Simulation summary

Calculations on the lutetium cobalt germanide LuCo2Ge2 [I4/mmm] with HSE yield a density of states within about 0.4 eV of the Fermi level of 0.241 states/eV per atom.
Calculations on the Ce-Pd-In compound CePdIn4 [Cmcm] with GGA-PBEsol yield a density of states within about 0.4 eV of the Fermi level of 1.788 states/eV per atom and a largest spin moment on one atom of 0.692 μB.
Calculations on a Ni(V)^{×} center in V-Pt-Ni compound V6PtNi [Pm-3] (simulation box of 32 atoms) with HSE yield a density of states within about 0.4 eV of the Fermi level of 0.788 states/eV per atom.
With r²SCAN-L, we obtain for a N(i)^{×} center in strontium lanthanum rhodium nitride SrLaRh2N2 [P-4m2] (simulation box of 24 atoms) a density of states within about 0.4 eV of the Fermi level of 0.466 states/eV per atom.
Calculations on Sc6SiSe3S2 [C2/m] with vdW-DF2 yield a density of states within about 0.4 eV of the Fermi level of 0.503 states/eV per atom.
Calculations on Ti5NbAl2C4 [P-3m1] with r²SCAN+SOC yield a density of states within about 0.4 eV of the Fermi level of 0.319 states/eV per atom.
Calculations on a Va(V)^{×} center in vanadium germanide VGe2 [I4/mmm] (simulation box of 27 atoms) with v2-sregTM yield a density of states within about 0.4 eV of the Fermi level of 0.608 states/eV per atom.
Calculations on the calcium iridium oxide CaIrO4 [P21/c] with r²SCAN+D3(BJ)-ATM yield a density of states within about 0.4 eV of the Fermi level of 0.443 states/eV per atom, a spin polarisation near the Fermi level of 46.23 % and a largest spin moment on one atom of 0.416 μB.
With rSCAN, we obtain for a Va(Sn)^{×} center (site 2 of 8) in Sn8Si7C [P1] (simulation box of 32 atoms) a density of states within about 0.4 eV of the Fermi level of 0.230 states/eV per atom.
Calculations on a Si(Sb) center in Cu3SbS4 [Pmn21] (1/4 substitution) with GGA-PBEsol yield a density of states within about 0.4 eV of the Fermi level of 0.316 states/eV per atom.
With HSE, we obtain for a N(C) center (site 2 of 2) in hafnium niobium carbide HfNb4C3 [P63/mmc] (with 16.7% nitrogen) a density of states within about 0.4 eV of the Fermi level of 0.422 states/eV per atom.
With r²SCAN, we obtain for La2Au3Al4Ge [C222] a density of states within about 0.4 eV of the Fermi level of 0.378 states/eV per atom.
With r²SCAN+D3(BJ)-ATM, we obtain for a Va(F)^{×} center in a sheet of Ti2CF2 (simulation box of 45 atoms) a density of states within about 0.4 eV of the Fermi level of 0.348 states/eV per atom.
With TM, we obtain for a N(C) center (next to 2 Nb and 2 Si) in NbSi2C3 [Cm] (1/15 substitution) a density of states within about 0.4 eV of the Fermi level of 0.342 states/eV per atom.
With vdW-DF3-opt1, we obtain for YFeSi [P4/nmm] a density of states within about 0.4 eV of the Fermi level of 0.933 states/eV per atom.
With r²SCAN+D3(BJ), we obtain for CdSnS2 [P4/mmm] a density of states within about 0.4 eV of the Fermi level of 0.137 states/eV per atom.
With HSEsol, we obtain for a Va(In)^{×} center in silver gold indium antimonide AgAu2InSb2 [P-4m2] (simulation box of 24 atoms) a density of states within about 0.4 eV of the Fermi level of 0.316 states/eV per atom.
Calculations on a Si(Fe)^{×} center in iron cobalt silicide FeCo3Si4 [R3] (simulation box of 32 atoms) with r²SCAN+rVV10 yield a density of states within about 0.4 eV of the Fermi level of 0.350 states/eV per atom, a net spin moment of the cell of 0.000 μB and a largest spin moment on one atom of 0.000 μB.
Calculations on the Mn-Fe-Pt-Ga compound MnFePt4Ga2 [P4/mmm] with N12 yield a density of states within about 0.4 eV of the Fermi level of 0.649 states/eV per atom, a spin polarisation near the Fermi level of -55.03 % and a largest spin moment on one atom of 3.549 μB.
With GGA-PBEsol, we obtain for Hf substituting for Mo in TiTaMoRu [F-43m] (1 in 8) a density of states within about 0.4 eV of the Fermi level of 0.666 states/eV per atom.
With GGA-PBEsol, we obtain for the V-Cr-Os-Ru compound V6CrOs4Ru [Imm2] a density of states within about 0.4 eV of the Fermi level of 1.042 states/eV per atom, a shear modulus (Hill average) of 131.5 GPa, a Young's modulus (Hill average) of 343.9 GPa, a highest zone-centre vibration of the computed cell of 308.0 cm⁻¹, an energy of mixing from V6CrRu5 and V6CrOs5 in the Immm structure of -5.631 meV/atom and a Poisson's ratio (Hill average) of 0.308.
With SCAN+rVV10, we obtain for the calcium zinc silicide CaZn4Si3 [P4/mmm] a density of states within about 0.4 eV of the Fermi level of 0.187 states/eV per atom.
Calculations on an Ag(Pd)^{×} center (site 1 of 4) in Sc-Pd-Ag compound ScPd9Ag2 [P4/mmm] (simulation box of 24 atoms) with r²SCAN yield a density of states within about 0.4 eV of the Fermi level of 0.721 states/eV per atom.
Calculations on a P(C) center (site 5 of 8) in TaSiC2 [Cm] (1/24 substitution) with r²SCAN yield a density of states within about 0.4 eV of the Fermi level of 0.307 states/eV per atom.